Simulation summary

| compound | space group | case | method | remark | total spin magnetic moment of the cell [μ_B] | maximum atom-resolved spin moment [μ_B] |
|---|---|---|---|---|---|---|
| CdZn3S3Se | P3m1 | neutral Zn vacancy (site 5 of 6), 48-atom cell | DFT (PBEsol) | doubtful: the moment doesn't fit the electron count, so bands are partly filled on this k-mesh | 0.750 | 0.144 |
| ZnO | - | Pt$_{\mathrm{Zn}}$ center, 1 in every 18 substituted | N12 | - | 2 | 1.152 |
| BaSrSi | Pnma | Y$_{\mathrm{Ba}}$ center, 1 in every 8 substituted | BEEF-vdW | - | 0.920 | 0.195 |
| Ag$_3$NbSe$_2$Te$_2$ | Cmm2 | Ag$_{\mathrm{Nb}}$ (q = 0) center, supercell size: 32 atoms | r2SCAN meta-GGA | doubtful: the moment doesn't fit the electron count, so bands are partly filled on this k-mesh | 2.453 | 0.315 |
| Pb$_2$AlNbO$_6$ | Fm$\bar{3}$m | Bi$_{\mathrm{Pb}}$ center, 1 in every 8 substituted | AM05 | - | 0.924 | 0.586 |
| monoclinic YNbO$_4$ | - | P$_{\mathrm{O}}$ center (3-fold site), 1 in every 16 substituted | DFT (PBEsol) | - | 1 | 0.356 |
| InAl$_4$P$_4$Sb | R3m | Vac$_{\mathrm{P}}$ (q = 0) center (site 4 of 4), supercell size: 40 atoms | r2SCAN+D3(BJ)-ATM | doubtful: the moment doesn't fit the electron count, so bands are partly filled on this k-mesh | 0.778 | 0.083 |
| LuVO4 | C2/c | In substituting for V, 1 in 4 | r2SCAN meta-GGA | - | 2 | 0.622 |
| MgY2HfO6 | P21/c | neutral Mg vacancy, 40-atom cell | DFT (PBEsol) | - | 1.967 | 0.237 |
| CdGa$_2$Se$_2$Te$_2$ | P1 | Vac$_{\mathrm{Ga}}$ (q = 0) center (site 2 of 2), supercell size: 35 atoms | r2SCAN meta-GGA | - | 1 | 0.321 |
| K$_2$YSbS$_4$ | P2/m | Cu$_{\mathrm{i}}$ (q = 0) center, supercell size: 32 atoms | r2SCAN meta-GGA | - | 1 | 0.204 |
| WMoSSe3 | Pmm2 | Sb substituting for S, 1 in 8 | DFT-LDA | doubtful | 0.005 | 0.000 |
| Al$_7$P$_4$As$_3$ | Cm | Vac$_{\mathrm{Al}}$ (q = 0) center (site 4 of 7), supercell size: 42 atoms | r2SCAN+D3(BJ)-ATM | - | 3 | 0.380 |
| ordered Rb$_{0.8}$K$_{0.2}$H | R$\bar{3}$m | Ba$_{\mathrm{Rb}}$ center (site 2 of 2), 1 in every 12 substituted | DFT (PBEsol) | doubtful | 0.333 | 0.029 |
| CsRbCa$_2$Bi$_2$ | P4mm | Vac$_{\mathrm{Cs}}$ (q = 0) center, supercell size: 24 atoms | TASK | doubtful: the moment doesn't fit the electron count, so bands are partly filled on this k-mesh | 0.501 | 0.049 |
| ZnGaAlSe3Te | P1 | As substituting for Te, 1 in 5 | DFT-LDA | - | 1 | 0.715 |